dissociation of cyclo[CH2CH2CHCHCH]* into CpH* and H* on the Ru(0001) surface
functional: rev-vdW-DF2
remark: not checked against measurements
energy of reaction with all species adsorbed separately: -0.49 eV

the reaction CO2* → CO* + O* on Ni/Si-terminated NiSi(010) (axes b < a < c)
functional: RPBE//rev-vdW-DF2
remark: not checked against measurements
energy of reaction with all species adsorbed separately: -0.66 eV

Si(110), with one H on each top Si atom, etch step F2(g) → F (on a further H) + F (on the site's own Si), with the surface's Si-Si (the named bond) and Si-H parted, which frees HF (the first reaction of F2 near the Si-Si back bond of (*Si)(*SiH)2SiF), 1.25 nm² cell
functional: HSE06-D3(BJ)//r2SCAN+rVV10 with a ωB97M-V cluster correction
remark: not checked against measurements
energy of the product state with respect to the non-interacting reactants: -6.06 eV

decomposition of the OH adsorbate to H and O adatoms on molybdenum (110)
functional: optB88-vdW//rev-vdW-DF2
remark: not checked against measurements
energy of reaction with all species adsorbed separately: -1.12 eV